DFT results

amorphous In-Ga-Zn oxide (In:Ga:Zn = 1:1:4), O atom (bonded to 4 Zn; 2.98 Å from the defect) at an O vacancy holding one H (charge -1; as H on metal; the missing O was bonded to 1 In, 1 Ga and 2 Zn; nearest metals Zn at 1.6 Å, In at 1.6 Å, Zn at 2.1 Å, Zn at 2.4 Å and Ga at 2.9 Å) by HSE06 on r2SCAN geometries (remark: such values missed their lab check; a learned potential made the glass; it may ionize in a larger cell; metals trap two of the electrons, and in HSE06 such forms are almost never as stable as charge +1) → C_Q (e²qQ/h) of ¹⁷O -2.53 MHz
amorphous indium-gallium oxide (1:1 In:Ga), O atom (bonded to 1 In and 2 Ga at 1.83 to 2.22 Å), non-defective cell, melt-quench realization 3 by LAK on r2SCAN geometries (remark: such values missed their lab check; a learned potential made the glass) → C_Q (e²qQ/h) of ¹⁷O 5.46 MHz
amorphous In-Ga-Zn oxide (In:Ga:Zn = 3:1:1), O atom (of a hydroxyl; neighbours In at 2.16 Å (which has 5 O), In at 2.27 Å (6 O); H at 0.980 Å; 0.98 Å from the defect) at interstitial H (charge -1; as a hydroxyl; nearest metals In at 2.7 Å, In at 2.7 Å, In at 2.9 Å, In at 3.0 Å and Ga at 3.0 Å) by LAK on r2SCAN geometries (remark: such values missed their lab check; a learned potential made the glass; metals trap two of the electrons, and in HSE06 such forms are almost never as stable as charge +1) → C_Q (e²qQ/h) of ¹⁷O -5.78 MHz, electric field gradient asymmetry parameter 0.54
low-density amorphous structure of InGaZnO<sub>4</sub> at 5.24 grams per cubic centimetre, O atom (bonded to 1 In and 2 Ga; 3.10 Å from the defect) at an O vacancy holding two H (charge 0; as two H on metals; the missing O was bonded to 2 In and 2 Zn; nearest metals In at 1.9 Å, In at 2.2 Å, Zn at 2.3 Å, Zn at 2.3 Å and Ga at 3.4 Å) by LAK on r2SCAN geometries (remark: such values missed their lab check; a learned potential made the glass) → C_Q (e²qQ/h) of ¹⁷O 4.54 MHz
amorphous indium gallium zinc oxide with an atomic ratio of In:Ga:Zn = 10:1:1, O atom (bonded to 2 In, 1 Ga and 1 Zn; 3.00 Å from the defect) at interstitial H (charge -1; as H on metal; nearest metals Zn at 1.8 Å, In at 2.0 Å, In at 2.1 Å, Zn at 3.2 Å and In at 3.3 Å) by LAK on r2SCAN geometries (remark: such values missed their lab check; a learned potential made the glass; usually not the lowest form at this charge; the sign means little, as η is near 1) → C_Q (e²qQ/h) of ¹⁷O -2.47 MHz
amorphous indium gallium zinc oxide with an atomic ratio of In:Ga:Zn = 5:1:6, O atom (bonded to 2 In and 2 Zn; 3.17 Å from the defect) at interstitial H (charge -1; as H on metal; nearest metals Zn at 1.7 Å, Zn at 1.7 Å, Ga at 2.8 Å, Zn at 3.0 Å and In at 3.1 Å) by LAK on r2SCAN geometries (remark: such values missed their lab check; a learned potential made the glass; usually not the lowest form at this charge; the sign means little, as η is near 1) → C_Q (e²qQ/h) of ¹⁷O 2.29 MHz
amorphous gallium-zinc oxide (5:1 Ga:Zn), O atom (bonded to 4 Ga; 3.10 Å from the defect) at interstitial H (charge +1; as a hydroxyl; nearest metals Ga at 2.3 Å, Ga at 2.4 Å, Zn at 2.4 Å, Ga at 2.7 Å and Ga at 2.8 Å) by LAK on r2SCAN geometries (remark: such values missed their lab check; a learned potential made the glass) → C_Q (e²qQ/h) of ¹⁷O 2.48 MHz
amorphous Ga2O3, O atom (bonded to 3 Ga; 3.37 Å from the defect) at an O vacancy holding one H (charge +1; as H on metal; the missing O was bonded to 3 Ga; nearest metals Ga at 1.8 Å, Ga at 2.0 Å, Ga at 2.3 Å, Ga at 3.1 Å and Ga at 3.2 Å) by DFT (r2SCAN) (remark: such values missed their lab check; a learned potential made the glass) → C_Q (e²qQ/h) of ¹⁷O 6.37 MHz, electric field gradient asymmetry parameter 0.22
amorphous indium-gallium oxide (3:1 In:Ga), O atom (bonded to 4 In at 2.08 to 2.38 Å), non-defective cell, melt-quench realization 3 by DFT (r2SCAN) (remark: such values missed their lab check; a learned potential made the glass) → C_Q (e²qQ/h) of ¹⁷O 3.34 MHz, electric field gradient asymmetry parameter 0.28
amorphous indium gallium zinc oxide with an atomic ratio of In:Ga:Zn = 2:1:1, O atom (bonded to 2 In and 2 Zn; 2.93 Å from the defect) at interstitial H (charge -1; as H on metal; nearest metals Zn at 1.6 Å, In at 2.0 Å, In at 2.4 Å, Zn at 2.8 Å and Ga at 3.7 Å) by LAK on r2SCAN geometries (remark: such values missed their lab check; a learned potential made the glass; usually not the lowest form at this charge; includes a lasting rearrangement of the glass) → C_Q (e²qQ/h) of ¹⁷O -1.43 MHz
amorphous In-Zn oxide (In:Zn = 2:1), O atom (of a hydroxyl; neighbours Zn at 1.96 Å (which has 4 O), In at 2.30 Å (5 O), In at 2.49 Å (7 O); H at 0.984 Å; 0.98 Å from the defect) at interstitial H (charge -1; as a hydroxyl; nearest metals In at 2.3 Å, Zn at 2.3 Å, In at 2.4 Å, In at 2.5 Å and In at 2.9 Å) by DFT (r2SCAN) (remark: such values missed their lab check; a learned potential made the glass; it may ionize in a larger cell; metals trap two of the electrons, and in HSE06 such forms are almost never as stable as charge +1; includes a lasting rearrangement of the glass; the sign means little, as η is near 1) → C_Q (e²qQ/h) of ¹⁷O 4.55 MHz, electric field gradient asymmetry parameter 0.98
amorphous indium gallium zinc oxide with an atomic ratio of In:Ga:Zn = 1:3:6, O atom (bonded to 1 Ga and 3 Zn; 3.15 Å from the defect) at an O vacancy (charge 0; the missing O was bonded to 1 Ga and 3 Zn; nearest metals Zn at 1.5 Å, Ga at 1.5 Å, Zn at 2.0 Å, Zn at 2.3 Å and Zn at 3.4 Å) by DFT (r2SCAN) (remark: such values missed their lab check; a learned potential made the glass) → C_Q (e²qQ/h) of ¹⁷O -3.15 MHz, electric field gradient asymmetry parameter 0.85
amorphous indium gallium zinc oxide with an atomic ratio of In:Ga:Zn = 2:2:1, O atom (bonded to 3 In; 3.00 Å from the defect) (the higher in coupling of 2 such) at interstitial H (charge -1; as H on metal; nearest metals In at 1.8 Å, Ga at 2.7 Å, In at 2.9 Å, Ga at 3.3 Å and Ga at 3.7 Å) by HSE06 on r2SCAN geometries (remark: such values missed their lab check; a learned potential made the glass; usually not the lowest form at this charge; includes a lasting rearrangement of the glass) → C_Q (e²qQ/h) of ¹⁷O 6.07 MHz
amorphous indium gallium zinc oxide with an atomic ratio of In:Ga:Zn = 2:1:3, O atom (bonded to 3 In and 1 Zn; 3.59 Å from the defect) at interstitial H (charge -1; as H on metal; nearest metals Ga at 1.6 Å, Ga at 2.0 Å, Zn at 2.6 Å, Zn at 3.1 Å and In at 3.3 Å) by LAK on r2SCAN geometries (remark: such values missed their lab check; a learned potential made the glass; usually not the lowest form at this charge) → C_Q (e²qQ/h) of ¹⁷O 3.85 MHz
amorphous indium gallium zinc oxide with an atomic ratio of In:Ga:Zn = 5:1:3, O atom (bonded to 2 In and 2 Zn; to 1 In and 2 Zn without the defect; 3.79 Å from the defect) at an O vacancy (charge 0; the missing O was bonded to 4 In; nearest metals In at 1.7 Å, In at 1.9 Å, In at 2.1 Å, In at 2.6 Å and Zn at 3.2 Å) by DFT (r2SCAN) (remark: such values missed their lab check; a learned potential made the glass; it may ionize in a larger cell) → C_Q (e²qQ/h) of ¹⁷O -1.60 MHz, electric field gradient asymmetry parameter 0.40
amorphous gallium-zinc oxide (1:1 Ga:Zn), O atom (bonded to 1 Ga and 2 Zn; 3.74 Å from the defect) at interstitial H (charge -1; as a hydroxyl; nearest metals Ga at 2.4 Å, Zn at 2.4 Å, Ga at 2.7 Å, Ga at 2.8 Å and Ga at 2.8 Å) by LAK on r2SCAN geometries (remark: such values missed their lab check; a learned potential made the glass; metals trap two of the electrons, and in HSE06 such forms are almost never as stable as charge +1; includes a lasting rearrangement of the glass) → C_Q (e²qQ/h) of ¹⁷O 4.57 MHz